Simulation summary

Within r²SCAN+rVV10, C$_{13}$H$_{16}$AgBrN$_{2}$ (P-1) is found to have an electrons per atom (filled shells, Ag 4d) of 9.8, a band centre from the valence band top (filled shells, Ag 4d) of -2.55 eV, an electrons per atom (filled shells, C 2p) of 2.9, a band centre from the valence band top (filled shells, C 2p) of -5.13 eV, an electrons per atom (filled shells, N 2p) of 3.0 and a band centre from the valence band top (filled shells, N 2p) of -6.37 eV.
Within r²SCAN+U, Ca2MnO4 (Cmce) is found to have a mean Bader charge (Ca) of 1.58 e, a mean Bader charge (Mn) of 2.01 e and a mean Bader charge (O) of -1.29 e.
Within r²SCAN+rVV10, La6GeAs3P2 (C2/m) is found to have a plasma frequency of 2.10 eV, a rms Fermi velocity of 3.14 ×10⁵ m/s, a resistivity times mean free path of 38.8 ×10⁻¹⁶ Ω m², a lowest plasma frequency of 1.84 eV, a highest plasma frequency of 2.26 eV and a resistivity times mean free path along best axis of 34.9 ×10⁻¹⁶ Ω m².
Li$_{2}$NbI$_{6}$ (R-3) was studied in r²SCAN+rVV10, where its electron mass (in the ab plane) equals 1.6 m_e and its electron mass (along c) equals 1.3 m_e.
ScZrPdZn (P4mm) was studied in r2SCAN meta-GGA, where its width of hyperbolic range equals 0.00 eV and its mean interband ε2 from 800 to 2500 nm equals 42.
Tl2MnSnF6 (R-3) was studied in r²SCAN+U, where its Neel temperature equals 4.7 K, its mean field temperature equals 6.2 K, its Curie Weiss temperature equals -8.2 K and its magnon bandwidth equals 0.74 meV.
Eu$_{2}$Nb$_{2}$O$_{7}$ (C2/m) was studied in r²SCAN shifted to the HSE06 gap, where its refractive index at 589 nm (at 20° from c) equals 0.05, its refractive index at 589 nm (along b) equals 0.89 and its refractive index at 589 nm (at 32° from a) equals 1.45.
Sr$_{3}$Ir$_{2}$Sb$_{4}$ (C2/m) was studied in r²SCAN+rVV10, where its unscreened plasma energy of free electrons equals 2.45 eV, its least unscreened plasma energy over polarisations equals 1.23 eV, its lowest plasmon equals 13.62 eV, its sunlight absorbed by an opaque piece equals 52 %, its daylight through a 10 nm film equals 36 % and its width of hyperbolic range equals 0.00 eV.